Calculated properties

hydroxylated m-ZrO2(-111) slab with 4.5 bridge-bonded OH per nm² of surface, Cl atom (bonded to Si) of intact adsorbed SiCl4, adsorbed at a surface density of 0.75 × 10¹⁴ per cm²; r²SCAN ΔSCF on r²SCAN+rVV10 geometries (remark: its lab check passed, but had no case like this; partly dissociated, with a bond stretched by over 18%; a bond of the surface opens); BE(Cl 2p3/2) relative to E_vac of the surface prior to adsorption (single-line experimental calibration): 203.24 eV